{"compound": "clean Co(0001)", "system": "C atom (in C2H5; bonded to 3 H and C, and to Co of the surface) of reacted AlEt3 (split into C4H10Al (on Co) and C2H5 (on Co)), coverage 1.19 per nm²", "method": "RPBE ΔSCF on r2SCAN+rVV10 geometries", "remark": "not checked against measurements; other products may be lower", "core-level C 1s binding-energy shift (relative to C bonded to 3 H and C in gaseous AlEt3, after adding the adsorbate-free surface's work function) [eV]": -0.77}